Calculated properties

Q: What does transition-state theory on optB88-vdW//r2SCAN+rVV10 give for the reaction O-H* + Ru(EtCp)2 → O-Ru(EtCp)* + EtCpH (Ru(EtCp)2 = bis(ethylcyclopentadienyl)ruthenium) at a full inhibitor layer of acetylacetone (enol) (bound by Hacac + OH* → C5H7O2* + H2O; 3.3 per nm²) on amorphous HfO₂ with 6.7 OH/nm² (at a gas pressure of 10 Pa, in a 1.19 nm² simulation cell) (remark: not checked against measurements; a surface atom is drawn up, over an unknown barrier; one patch of a glass that a learned potential made; with estimated vibrations)?
A: The Arrhenius activation energy of desorption of the gaseous product (250 °C) is 0.94 eV and the log10 of the rate constant of desorption of the gaseous product in s⁻¹ (250 °C) is 9.6.

Q: What does PBEsol ΔSCF on r2SCAN+rVV10 geometries give for a C atom (in C7H11HfN; bonded to H, 2 C and Hf; one of 5 alike) of the adsorbed product of the step O-Hf(C5H5)(NMe2)2* + H → O-Hf(C5H5)(NMe2)* + HNMe2 (earlier: HfCp(NMe2)3 binds at O-H and loses NMe2 as HNMe2) on OH-terminated α-cristobalite SiO₂(101) bearing 4.9 single Si–OH groups per square nanometer (at a coverage of 0.61/nm²) (remark: its lab check passed, but had no case like this; the product may have lower forms)?
A: The core-level C 1s binding energy (from the vacuum level of the adsorbate-free surface, calibrated to one measured line) is 289.69 eV.